DFT results

r²SCAN+rVV10 predicts that Nb(110) on ZrO2(001) (baddeleyite structure) (remark: this method failed a lab check: a work of adhesion's change between two substrates) has a work of separation of 2.42 J/m², a work of adhesion (at most twice the metal's surface energy) of 2.42 J/m² and a contact angle of 91.3 degrees.